First-principles data

| Compound | Space group | Case | Method | Remark | Y 3d initial-state CLS (binding-energy scale, perfect-crystal reference) of one atom at a distance of 4.0 Å from the defect centre [eV] | Y 3d initial-state CLS (binding-energy scale, perfect-crystal reference) of one atom at a distance of 4.6 Å from the defect centre [eV] | Y 3d initial-state CLS (binding-energy scale, perfect-crystal reference) of one atom at a distance of 4.8 Å from the defect centre [eV] | Y 3d initial-state CLS (binding-energy scale, perfect-crystal reference) of one atom at a distance of 5.9 Å from the defect centre [eV] |
|---|---|---|---|---|---|---|---|---|
| cubic Y2O3 | Ia-3 | Ca on Y's site next to Si on Y's site, charge 0, on the Y site with 6 O at 2.25 to 2.33 Å | r2SCAN | such values missed their lab check, which had only other elements | -0.05 | -0.07 | -0.19 | 0.41 |